ωB97M-V//r2SCAN+rVV10 run on 2×1-reconstructed Si(100) with each dimer atom terminated by one H, reaction Si-H* + B2H6 → Si-B2H5* + H2 (ligand exchange on a hydrogen-ended surface), A = 1.18 nm² per surface cell (remark: not checked against measurements; other bonds change too) finished: activation barrier (largest rise from a minimum to a saddle) = 1.53 eV, reverse barrier (largest rise from a minimum to a saddle) = 1.29 eV
HSE06-D3(BJ)//r2SCAN+rVV10 with a ωB97M-V cluster correction run on H/Si₀.₅Ge₀.₅(100)-(2×1) at a coverage of one H on each dimer atom, etch step (*Ge)2(*SiH)Ge• + HCl(g) → (*Ge)2(*SiH)GeCl + H(g) (the dangling bond taking Cl from HCl), simulation cell of 1.22 nm² (remark: r2SCAN+rVV10 missed its lab check on barriers; one random arrangement of the alloy; semilocal DFT tends to lower or remove radicals' barriers) finished: activation barrier (from the adsorbed state) = 1.28 eV, transition-state energy (relative to the separated reactants) = 1.09 eV, reverse barrier (from the adsorbed products) = 0.24 eV, overall barrier (largest rise from any state to a later one, desorption included) = 1.28 eV
RPBE//r2SCAN+rVV10 run on β-Si₃N₄(0001) with surface group densities of 6.0 nm⁻² for OH and 6.0 nm⁻² for NH, etch step (*N)Si(OH)3 + H2O(g) → *NH + Si(OH)4(g) (H2O breaking the last Si-N back bond, with a neighbouring group of the surface as the proton's relay; once the site has reacted with 2 H2O), simulation cell of 1.50 nm² (remark: r2SCAN+rVV10 missed its lab check on barriers; the reference surface relaxed to a lower form; the surface is metastable, as it has a lower form) finished: activation barrier (from the adsorbed state) = 1.80 eV, transition-state energy (relative to the separated reactants) = 1.62 eV, reverse barrier (from the adsorbed products) = 2.35 eV
r2SCAN+rVV10 run on non-crystalline SiO₂ bearing 4.1 fluorine atoms per nm², etch step (*O)3SiF + FNO(g) → (*O)2SiF2 + *ONO (FNO breaking the Si-O back bond), attack on the 1.64 Å bond of the Si with pre-reaction bonds to F (1.56 Å) and O (1.61, 1.62, 1.64 Å), in a cell of 1.45 nm² (remark: this method missed its lab check on barriers; a lower path may exist; one patch of a glass that a learned potential made; one site of one small amorphous model; the surface is metastable, as it has a lower form) finished: activation barrier (from the adsorbed state) = 0.74 eV, transition-state energy (relative to the separated reactants) = 0.29 eV, reverse barrier = 1.58 eV, overall barrier (largest rise from any state to a later one) = 0.74 eV
HSE06-D3(BJ)//r2SCAN+rVV10 with a ωB97M-V cluster correction run on otherwise Cl-covered Ge(001) with a (2×1) reconstruction, reaction Br* + H* → HBr(g) (recombinative desorption) at the two atoms of one dimer (Ge-Br and Sn-H), A = 2.56 nm² per surface cell (remark: r2SCAN+rVV10 missed its lab check on barriers) finished: activation barrier = 1.66 eV, reverse barrier (from the adsorbed products) = 0.52 eV, overall barrier (largest rise from any state to a later one, desorption included) = 1.79 eV
r2SCAN+rVV10 run on OH-covered wurtzite ZnO(0001) with 5.6 bridging OH groups per nm², reaction O-Ga(NMe2)2* + H2O → O-Ga(NMe2)(OH)* + HNMe2 (co-reactant's ligand exchange; following O-H* + Ga(NMe2)3 → O-Ga(NMe2)2* + HNMe2; the grafted Ga is bonded to one O and one OH of the surface), A = 1.08 nm² per surface cell (remark: this method missed its lab check on barriers; a higher saddle may lie on the way; a lower path may exist; the barrier may be largely the molecule's release from another site; the polar slab has an unscreened field) finished: activation barrier (from the adsorbed state) = 1.23 eV, transition-state energy (relative to the separated reactants) = -0.12 eV, reverse barrier (from the adsorbed products) = 0.63 eV
rev-vdW-DF2//r2SCAN+rVV10 run on Ge(111) with a full layer of H, one on each top Ge atom, etch step (*Ge)GeI3 + I(g) → *Ge• + GeI4(g) (I• breaking the last Ge-Ge back bond), surface area of 1.25 nm² per cell (remark: r2SCAN+rVV10 missed its lab check on barriers; a barrierless path may exist; other bonds change too; semilocal DFT tends to lower or remove radicals' barriers) finished: activation barrier (from the adsorbed state) = 0.63 eV, overall barrier (largest rise from any state to a later one, desorption included) = 0.63 eV
RPBE//r2SCAN+rVV10 run on hydroxylated ZrO₂(1̄11) (monoclinic) bearing 2.3 terminal OH/nm², 2.3 bridging OH/nm² and 2.3 H₂O/nm², etch step HBr(g) → Br (on 1 Zr) + H (on 1 O) (HBr splitting its H-Br bond, starting over Zr and O), simulation cell of 1.33 nm² (remark: not checked against measurements) finished: activation barrier (from the adsorbed state) = 0.11 eV, transition-state energy (relative to the separated reactants) = 0.25 eV, reverse barrier = 1.01 eV, overall barrier (largest rise from any state to a later one) = 0.25 eV
ωB97M-V//r2SCAN+rVV10 run on otherwise clean InP(111)A-2×2, reaction AsH2C(CH3)3(g) + CH3* → AsHC(CH3)3* + CH4(g) (exchange with a surface group; the molecule's H atom bonds to the surface group's C atom, and the rest of the molecule stays on the surface) at a surface In atom, a neighbouring P bears H, 1.80 nm² cell (remark: not checked against measurements) finished: activation barrier (from the adsorbed state) = 1.16 eV, transition-state energy (relative to the separated reactants) = 0.27 eV, reverse barrier (from the adsorbed products) = 1.72 eV
rev-vdW-DF2//r2SCAN+rVV10 run on otherwise clean InSb(110), reaction Cl* + H* → HCl(g) (recombinative desorption) at two bonded surface atoms (In-Cl and Sb-H), 1.80 nm² cell (remark: r2SCAN+rVV10 missed its lab check on barriers) finished: activation barrier = 0.98 eV, reverse barrier (from the adsorbed products) = 0.53 eV
rev-vdW-DF2//r2SCAN+rVV10 run on amorphous AlOF, ligand transfer F* + Ga(NMe2)3 → NMe2* + GaF(NMe2)2, which hands NMe2 to a top Al atom (originally bonded to 4 F and 2 O), 1.39 nm² cell (remark: r2SCAN+rVV10 missed its lab check on barriers; a higher saddle may lie on the way; a lower path may exist; one site of one small amorphous model; the barrier may be largely the molecule's release from another site; the starting site has a lower form) finished: activation barrier (from the adsorbed state) = 3.25 eV, transition-state energy (relative to the separated reactants) = 0.18 eV, reverse barrier (from the adsorbed products) = 1.94 eV, overall barrier (largest rise from any state to a later one, desorption included) = 3.25 eV
PBE0-D3(BJ) on r2SCAN+rVV10 geometries run on non-crystalline Ta₂O₅, reaction Ta-O + H2S → Ta-SH + H-O of one molecule with one Ta-O bond, site selected as typical, Ta–O distance 2.02 Å, first shell of 6 O for the attacked Ta and 2 Ta for the leaving O, Ta–O–Ta = 167° (remark: barely checked against measurements; a learned potential made the glass; other bonds change too; probably about 0.2 eV too low, to judge by coupled cluster on molecules; the search is unsure in glasses with a metal; includes the molecule's move from another atom, where it may react more easily; the attacked bond doesn't fully break) finished: activation barrier (from the molecule's lowest state beside the bond) = 1.63 eV
HSE06-D3(BJ)//r2SCAN+rVV10 run on bare GaAs(110), etch step (*AsCl)(*Cl)GaCl2 → the surface without it + GaCl3(g) (GaCl3 leaving; once the site has reacted with 3 Cl2), 1.35 nm² cell (remark: not checked against measurements; no saddle was found) finished: activation barrier = 1.28 eV, overall barrier (largest rise from any state to a later one, desorption included) = 1.28 eV
RPBE//r2SCAN+rVV10 run on five-coordinate site of ScF₃(100), ligand transfer F* + Al(CH3)3 → CH3* + AlF(CH3)2, which hands CH3 to a top Sc atom (originally bonded to 5 F; already with 1 CH3 in place of as many F), surface area of 1.62 nm² per cell (remark: r2SCAN+rVV10 missed its lab check on barriers; a higher saddle may lie on the way; a lower path may exist; the barrier may be largely the molecule's release from another site; the saddle may be that of another motion) finished: activation barrier (from the adsorbed state) = 1.18 eV, transition-state energy (relative to the separated reactants) = 0.79 eV, reverse barrier (from the adsorbed products) = 0.30 eV, overall barrier (largest rise from any state to a later one, desorption included) = 1.88 eV
HSE06-D3(BJ)//r2SCAN+rVV10 run on α-Al₂O₃(0001) bearing 15.3 bridging OH per nm² (hydroxylated), reaction O-H* + TiF4 → O-TiF3* + HF (first ligand exchange), in-plane supercell area of 1.37 nm² (remark: r2SCAN+rVV10 missed its lab check on barriers) finished: activation barrier (from the adsorbed state) = 0.38 eV, transition-state energy (relative to the separated reactants) = -0.82 eV, reverse barrier (from the adsorbed products) = 1.03 eV, overall barrier (largest rise from any state to a later one, desorption included) = 0.77 eV
PBE0-D3(BJ) on r2SCAN+rVV10 geometries run on Si-rich a-SiN:H with 13 at.% H (Si₅₂N₅₆H₁₆ model), reaction Si-Si + NH3 → Si-NH2 + H-Si of one molecule with one Si-Si bond, for the bond with the lowest-lying transition state identified (remark: barely checked against measurements; the glass is a bond-switching model; probably about 0.2 eV too low, to judge by coupled cluster on molecules; a higher saddle may lie on the way) finished: activation barrier (from the molecule's lowest state beside the bond) = 1.01 eV